At the r²SCAN+rVV10 level, monoclinic Br4 Ce1 Cl2 Li2 in C2/m, no. 12 shows an energy of formation of -1.88 eV per atom. At the DFT-r2SCAN level, cubic Au1 Na2 Pb1 in F-43m, no. 216 shows a calculated band gap of 0.00 eV. According to r²SCAN+rVV10, hexagonal Sb4 Zr5 in P6_3/mcm, no. 193 has a highest plasma frequency of any direction of 3.99 eV and a difference between the highest and the lowest plasma frequency of 1.49 eV. At the PBEsol, Reuss's bound at 300 K level, Ti2Mo2SnC3 in P3m1 shows a Reuss bulk modulus at 300 K by PBEsol of 218 GPa. At the HSE06+D3 level, rock-salt cadmium selenide shows a net moment of 0.00 μB per atom. According to r²SCAN+rVV10, tetragonal Al1 Ga1 K2 Te4 in P4_2/mcm, no. 132 has a net moment of 0.00 μB per atom. At the DFT-r2SCAN level, orthorhombic B4 Ru1 W1 Y2 in Pmn2_1, no. 31 shows a density of 8.21 g/cm³, an energy above competing phases of 55 meV/atom, a cohesive energy of 6.44 eV/atom and a states at Fermi level of 0.20 per eV per atom. According to DFT-HSE06, orthorhombic Hg1 K3 Sb3 Zn2 in Cmcm, no. 63 has a calculated band gap of 0.86 eV. According to DFT-r2SCAN, cubic Cu4 Zn1 Zr3 in Im-3m, no. 229 has an energy of formation of -0.05 eV per atom. At the DFT-r2SCAN level, orthorhombic sodium selenate (Na2SeO4) in Fddd, no. 70 (temperature: 300) shows a share of the heat-carrying phonons' scattering that is by four-phonon collisions at 300 K by the Boltzmann equation in r2SCAN of 22 % and a free path beyond which half of the heat is carried at 300 K by the Boltzmann equation in r2SCAN of 9.3 nm. According to DFT-HSE06, orthorhombic Be1 F1 H1 O1 in Pmn2_1, no. 31 has a calculated band gap of 9.46 eV. According to r²SCAN, from the Fermi surface, rhombohedral Rh4 Zr3 in R-3, no. 148 has a mean plasma frequency of 2.50 eV. According to rev-vdW-DF2, In(NO2)Cl2 in Cmcm has an energy above competing phases of 104 meV/atom. At the DFT-r2SCAN level, orthorhombic Au2 Hg1 in Cmcm, no. 63 shows a density of 17.53 g/cm³, an energy above competing phases of 76 meV/atom, a cohesive energy of 2.38 eV/atom and a states at Fermi level of 0.30 per eV per atom. According to optB86b-vdW, ScRhTe in F-43m has a net moment of 0.00 μB per atom. According to DFT-r2SCAN, B2O3 in Fdd2 has an electronic permittivity of 2.44, a lowest optical vibration at Γ of 50 cm⁻¹ and a highest vibration at Γ, with the longitudinal shift of 1627 cm⁻¹.